Calculated properties

formula & space group & system & method & remark & surface energy [J/m²] \\
\hline
SnTe & R3m & (01-12) facet & r2SCAN+rVV10 & - & 0.34 \\
arsenopyrite-type RuSbS & - & (001) facet & r²SCAN & - & 1.18 \\
Nb₂Al₂GeSi & Pmma & (001) facet & r²SCAN & - & 1.11 \\
BeSc₂Te₄ & Pnma & (201) facet & r2SCAN+rVV10 & may be polar & 0.62 \\
Li₂Cu₈Mg₂As₄S₁₃ & I222 & (100) facet & r²SCAN & - & 0.39 \\
Lu₁₅In₄TiN₂₀ & R3m & (01-15) facet & r²SCAN & - & 1.21 \\
Sr₈PtBi₅ & I-4 & (121) facet & r2SCAN+rVV10 & - & 0.64 \\
Ca₃Dy₂O₆ & C2/m & (10-1) facet & r²SCAN & - & 0.79 \\